Simulation summary

* ZnIn2Se4 [P-42m]: HSE06 (remark: without LO-TO splitting) highest optical phonon frequency at Γ 215 cm-1
* Ti5W [Cmmm]: optB88-vdW (remark: doubtful: it includes the strain energy of another functional's geometry) formation energy 0.03 eV/atom
* InGaAsBi [P-4m2]: PBEsol formation energy -0.04 eV/atom
* Sr3Fe2O5 [Immm]: SevenNet-l3i5 (machine-learned potential) (remark: without LO-TO splitting) highest optical phonon frequency at Γ 449 cm-1
* Fe2CuAl3 [P4/mmm]: HSE06 (remark: doubtful: a missing or small moment may come from starting with too little spin, or none) magnetic moment 0.00 Bohr magnetons per atom
* Ga2AlNAs2 [Cm]: r2SCAN+rVV10 density of states N(E) averaged over approximately EF ± 0.4 eV 0.027 states/eV per atom
* ScTiAl6 [P-6m2]: PET-OMat-S (machine-learned potential) formation energy -0.36 eV/atom
* Ga2InNSb2 [Imm2]: PBEsol (remark: without LO-TO splitting) highest optical phonon frequency at Γ 578 cm-1